At the r2SCAN level, a vacancy of Te in zinc-blende CdTe in F-43m (charge 0, atom: Te with 4 Cd at 2.81 to 2.99 Å, 4.5 Å from the defect) (remark: the vacancy's electrons may be shared out unevenly) shows a Bader charge of Te (ground state) of -0.60 e and a change in the Bader charge of Te (from the perfect crystal) of 0.00 e.